GaAl₂P₃(110) (C222₁), 10.4 Å film; DFT-PBEsol; electron affinity 4.76 eV
Mg2CdZnTe4 (R3m), (11-20) surface, 9.0 Å film; HISS; electron affinity 3.18 eV
Sb₆STe₈ (Cm), 2D form, 1 layer; HSE06+D3 (remark: doubtful); electron affinity 4.27 eV
ordered HfS₁.₅Se₀.₅ (Pm), 2D form, 4 layers; HSE06+D3 (remark: doubtful); electron affinity 5.06 eV
ordered Mg₀.₂Cd₀.₈Te(11-20) (R3m), 9.2 Å film; DFT-HSE06; electron affinity 3.52 eV
ordered W₀.₄Mo₀.₆S₂ (Cm), 2D form, 1 layer; HSE06+D3(BJ); electron affinity 4.05 eV
MgB₂F₈ (C2/m), 2D form, 2 layers; HSE12s; electron affinity 1.83 eV
Al3As2Sb (Pmn21), (010) surface, 12.4 Å film; DFT-PBEsol; electron affinity 4.39 eV
Ca₂TeCl₂(11-20) (P-3m1), 9.0 Å film; DFT-HSE06; electron affinity 1.84 eV
NbSe₂I₂, neutral vacant Se site (site 1 of 2) in a sheet, 30-atom cell; vdW-DF-cx (remark: doubtful); electron affinity 3.93 eV
Sr₂SeBr₂, Br-site S in a sheet, 1 in 14; r2SCAN+D3(BJ) (remark: doubtful); electron affinity 6.11 eV
Ca2MnI6 (R-3), sheet, 2 layers; DFT-HSE06; electron affinity 2.80 eV
CaBiO2Cl (P21/m), (010) surface, 10.2 Å film; DFT-r2SCAN; electron affinity 2.17 eV
Sn2ZrF8 (C2/m), sheet, 2 layers; rVV10; electron affinity 2.42 eV
AgBS₂(001) (C2/c), 11.6 Å film; DFT-r2SCAN; electron affinity 3.96 eV
AgBO₂(110) (I-42d), 14.8 Å film; DFT (LDA); electron affinity 4.80 eV
ceria (CeO2) (Fm-3m), (111) surface, 6.2 Å film; optB88-vdW; electron affinity 5.31 eV [measured: CeO2 (Fm-3m): electron affinity 4 eV (from conduction band minimum versus vacuum)]
SrZnBiH (P3m1), (11-20) surface, 9.0 Å film; r2SCAN+D4; electron affinity 2.76 eV
HgGaTeI (P3m1), 2D form, 3 layers; r2SCAN+rVV10 (remark: doubtful); electron affinity 3.74 eV
MgPb₃S₄(11-20) (R-3m), 8.1 Å film; HISS; electron affinity 2.84 eV
wolframite-type MgMoO4 (P2/c), (001) surface, 9.8 Å film; DFT-HSE06; electron affinity 4.37 eV
Ti₂N₂O(010) (Cmc2₁), 6.0 Å film; DFT-PBEsol; electron affinity 2.65 eV
ordered TaWS₃.₅Se₀.₅ (Cm), 2D form, 1 layer; MS1 (remark: doubtful); electron affinity 5.68 eV
Ca₂BiSb(11-20) (R3m), 7.3 Å film; r2SCAN+SOC; electron affinity 3.66 eV